Relaxed structures from a DFT study of interstitial S at the 1/2⟨110⟩ 60° dislocation in Au (Fm-3m)

They can include metastable forms and reference structures, such as a clean host or a free molecule. Learned potentials proposed many of the starting structures, and made any amorphous part.

The defect in the perfect supercell (Au243S), relaxed in PBEsol with the first 27 atoms held:
244
Lattice="22.5026 0 1.4436 12.5015 21.2157 1.4436 0 0 8.6613" pbc="T T T"
Au 5.834 4.715 1.444
Au 12.502 7.072 1.444
Au 8.334 4.715 2.887
Au 5.001 7.072 2.887
Au 25.003 7.072 2.887
Au 21.669 9.429 2.887
Au 5.834 4.715 4.331
Au 12.502 7.072 4.331
Au 19.169 9.429 4.331
Au 24.17 9.429 4.331
Au 20.836 11.787 4.331
Au 8.334 4.715 5.774
Au 5.001 7.072 5.774
Au 25.003 7.072 5.774
Au 21.669 9.429 5.774
Au 5.834 4.715 7.218
Au 12.502 7.072 7.218
Au 19.169 9.429 7.218
Au 24.17 9.429 7.218
Au 20.836 11.787 7.218
Au 8.334 4.715 8.661
Au 5.001 7.072 8.661
Au 25.003 7.072 8.661
Au 21.669 9.429 8.661
Au 19.169 9.429 10.105
Au 24.17 9.429 10.105
Au 20.836 11.787 10.105
Au 7.513 0.007 1.445
Au 12.485 0.011 1.446
Au 17.46 0.093 1.443
Au 4.193 2.373 1.449
Au 9.17 2.363 1.444
Au 14.156 2.379 1.444
Au 19.178 2.371 1.441
Au 10.831 4.715 1.444
Au 15.825 4.761 1.443
Au 7.499 7.057 1.444
Au 17.505 7.09 1.443
Au 9.165 9.392 1.444
Au 14.168 9.449 1.444
Au 10.848 11.72 1.445
Au 15.836 11.8 1.443
Au 12.49 14.146 1.445
Au 14.174 16.519 1.441
Au 11.356 19.079 1.418
Au 2.568 0.032 1.455
Au 0.008 0.001 2.88
Au 5.032 0.009 2.893
Au 9.996 0.006 2.885
Au 14.969 0.027 2.888
Au 20.009 0.029 2.897
Au 1.67 2.361 2.887
Au 6.678 2.364 2.89
Au 11.662 2.366 2.886
Au 16.65 2.435 2.877
Au 21.673 2.394 2.897
Au 3.334 4.717 2.89
Au 13.329 4.731 2.885
Au 18.341 4.74 2.883
Au 23.337 4.736 2.893
Au 10 7.057 2.889
Au 14.998 7.102 2.883
Au 20.007 7.08 2.887
Au 6.659 9.402 2.894
Au 11.676 9.403 2.887
Au 16.671 9.445 2.884
Au 26.65 9.405 2.888
Au 8.324 11.714 2.904
Au 28.276 11.707 2.889
Au 13.338 11.795 2.887
Au 18.341 11.786 2.885
Au 23.328 11.783 2.888
Au 29.882 13.947 2.891
Au 20 14.139 2.887
Au 24.991 14.137 2.89
Au 15 14.152 2.882
Au 31.626 15.96 2.878
Au 11.689 16.492 2.891
Au 16.673 16.497 2.886
Au 21.662 16.489 2.887
Au 26.66 16.49 2.892
S 31.754 18.227 2.907
Au 18.362 18.858 2.886
Au 23.303 18.855 2.889
Au 28.231 18.869 2.887
Au 10.049 13.97 2.971
Au 13.523 18.87 2.971
Au 2.512 -0.001 4.328
Au 7.519 0.006 4.331
Au 12.473 0.009 4.326
Au 4.169 2.361 4.33
Au 9.171 2.363 4.332
Au 14.151 2.39 4.324
Au 19.176 2.4 4.333
Au 10.836 4.712 4.332
Au 20.842 4.731 4.335
Au 15.823 4.774 4.322
Au 7.497 7.062 4.334
Au 17.504 7.096 4.327
Au 22.507 7.08 4.332
Au 9.167 9.397 4.34
Au 14.175 9.442 4.326
Au 15.843 11.793 4.326
Au 25.817 11.777 4.338
Au 12.523 14.142 4.346
Au 17.506 14.138 4.327
Au 22.497 14.136 4.333
Au 27.468 14.128 4.347
Au 14.185 16.487 4.346
Au 19.172 16.49 4.328
Au 24.153 16.487 4.332
Au 29.141 16.482 4.347
Au 20.836 18.854 4.325
Au 25.763 18.855 4.328
Au 17.421 0.179 4.386
Au 10.863 11.71 4.357
Au 15.922 18.855 4.358
Au 30.493 19.079 4.595
Au 0.013 0.003 5.774
Au 5.032 0.01 5.766
Au 9.998 0.002 5.775
Au 19.98 0.008 5.77
Au 14.925 0.061 5.779
Au 21.671 2.35 5.772
Au 1.672 2.361 5.77
Au 6.677 2.364 5.771
Au 11.665 2.363 5.775
Au 16.633 2.487 5.776
Au 3.334 4.718 5.77
Au 13.331 4.732 5.775
Au 23.338 4.714 5.772
Au 18.341 4.762 5.773
Au 10 7.054 5.774
Au 14.997 7.104 5.774
Au 20.008 7.085 5.774
Au 6.666 9.428 5.775
Au 11.686 9.391 5.774
Au 16.671 9.443 5.774
Au 26.668 9.429 5.778
Au 8.337 11.778 5.777
Au 13.361 11.78 5.774
Au 18.34 11.785 5.774
Au 23.331 11.78 5.777
Au 28.334 11.784 5.779
Au 10.007 14.125 5.774
Au 15.018 14.137 5.775
Au 19.999 14.137 5.774
Au 24.99 14.133 5.783
Au 30.004 14.137 5.774
Au 11.649 16.517 5.772
Au 16.692 16.481 5.772
Au 21.655 16.488 5.774
Au 26.636 16.484 5.783
Au 31.663 16.485 5.766
Au 13.361 18.858 5.771
Au 18.388 18.853 5.771
Au 23.29 18.85 5.77
Au 28.14 18.884 5.844
Au 33.354 18.872 5.76
Au 2.572 0.037 7.204
Au 7.515 0.006 7.215
Au 12.472 0.01 7.228
Au 17.425 0.169 7.162
Au 4.194 2.376 7.211
Au 9.171 2.362 7.216
Au 14.15 2.392 7.225
Au 19.174 2.399 7.211
Au 10.834 4.712 7.218
Au 20.842 4.731 7.212
Au 15.823 4.776 7.226
Au 7.497 7.061 7.215
Au 17.504 7.097 7.221
Au 22.506 7.078 7.215
Au 9.167 9.397 7.211
Au 14.174 9.443 7.223
Au 10.864 11.709 7.191
Au 15.844 11.794 7.223
Au 25.837 11.785 7.22
Au 12.522 14.143 7.202
Au 17.507 14.139 7.223
Au 22.492 14.132 7.219
Au 27.511 14.146 7.221
Au 14.188 16.486 7.2
Au 19.172 16.49 7.222
Au 24.135 16.48 7.221
Au 29.159 16.525 7.222
Au 15.93 18.855 7.185
Au 20.837 18.853 7.221
Au 25.707 18.853 7.226
Au 30.854 18.851 7.218
Au 20.02 0.036 8.648
Au 21.677 2.398 8.647
Au 8.325 11.715 8.65
Au 10.052 13.965 8.578
Au 11.689 16.496 8.65
Au 13.543 18.877 8.57
Au 28.155 18.881 8.615
Au 5.04 0.015 8.66
Au 9.993 0.005 8.665
Au 14.971 0.029 8.664
Au 0.15 0.184 8.659
Au 1.726 2.444 8.661
Au 6.683 2.364 8.661
Au 11.661 2.365 8.664
Au 16.649 2.433 8.668
Au 3.351 4.743 8.662
Au 13.328 4.732 8.664
Au 18.341 4.74 8.662
Au 23.339 4.737 8.655
Au 10.001 7.057 8.66
Au 14.998 7.104 8.665
Au 20.007 7.081 8.661
Au 6.659 9.403 8.656
Au 11.675 9.403 8.664
Au 16.671 9.446 8.663
Au 26.668 9.428 8.659
Au 13.336 11.796 8.662
Au 18.341 11.785 8.663
Au 23.331 11.781 8.661
Au 28.334 11.784 8.662
Au 19.999 14.138 8.664
Au 24.991 14.134 8.66
Au 30.006 14.138 8.669
Au 15 14.152 8.667
Au 16.675 16.497 8.662
Au 21.656 16.487 8.668
Au 26.637 16.486 8.661
Au 31.665 16.486 8.672
Au 23.29 18.85 8.674
Au 18.367 18.857 8.662
Au 33.354 18.876 8.662
Au 30.537 19.08 9.847
Au 20.838 4.73 10.104
Au 22.504 7.082 10.105
Au 25.817 11.778 10.101
Au 17.502 14.142 10.105
Au 22.497 14.136 10.107
Au 27.471 14.129 10.096
Au 19.165 16.492 10.106
Au 24.155 16.488 10.11
Au 29.142 16.485 10.099
Au 15.911 18.871 10.105
Au 20.828 18.853 10.108
Au 25.765 18.855 10.117
